Calculated properties

According to DD-PBE0, Zr2CaSrO6 in P4/mmm, #123 has a theoretical smallest direct gap of 5.360 eV and a median energy of the optical transitions of 10.24 eV.
According to WC, In3Ru in P4_2/mnm, #136 (+3% biaxial strain parallel to (110)) (remark: doubtful: the gap is so narrow that the bands may be crossed or inverted) has a theoretical smallest direct gap of 0.280 eV.
At the r2SCAN level, SnAg2Te3 in Cmc2_1, #36 shows a theoretical smallest direct gap of 0.215 eV.
At the HSE06+D3(BJ) level, BiSF in P3m1, #156 shows a theoretical smallest direct gap of 2.217 eV.
At the PBEsol level, SnSeTe in I2_12_12_1, #24 (remark: doubtful: it relaxed to a cell whose proportions differ from the given one's by over 8%) shows a theoretical smallest direct gap of 0.619 eV.
According to HSE06, SnMgCu2STe3 in Cm, #8 (with the lattice vectors of Cu2CdSnSTe3) has a theoretical smallest direct gap of 0.914 eV.
According to r2SCAN+rVV10, ScGe2SbTe5 in P3m1, #156 (at 3 GPa) has a theoretical smallest direct gap of 0.194 eV.
At the GW (G0W0@r2SCAN) level, C5FeO5 in C2/c, #15 (-2% biaxial strain parallel to (001)) shows a theoretical smallest direct gap of 6.347 eV.
According to LDA, SrO in P63/mmc (+2% biaxial strain in the (11-20) plane) has a theoretical smallest direct gap of 3.097 eV. When unstrained SrO (NaCl type, Fm-3m) is measured, the smallest direct gap is 5.79 eV (single crystal, 2 K, direct gap at X point).
According to HSE06+D3(BJ), Pt2HfS6 in P-31m, #162 has a theoretical smallest direct gap of 2.108 eV.
According to GW (G0W0@PBEsol), Ta2BaSe2S4 in Cm, #8 (at 2 GPa) has a theoretical smallest direct gap of 1.951 eV.
According to HSEsol, Sr4Sb2O in I4mm, #107 has a theoretical smallest direct gap of 1.609 eV.
According to r2SCAN+D3(BJ), C28H24N2O4S4 in P-1, #2 (at 1 GPa) has a theoretical smallest direct gap of 1.341 eV.
At the r2SCAN level, Cd4KRbCs2Sb4 in C2/m, #12 (at 6 GPa) (remark: doubtful: the gap is so narrow that the bands may be crossed or inverted) shows a theoretical smallest direct gap of 0.516 eV.
At the HSE06 level, TiLi2Ag2S4 in I-42m, #121 shows a theoretical smallest direct gap of 3.228 eV and a median energy of the optical transitions of 5.923 eV.
According to HSE06, Na3SeO4F in I4/mcm, #140 has a theoretical smallest direct gap of 5.803 eV.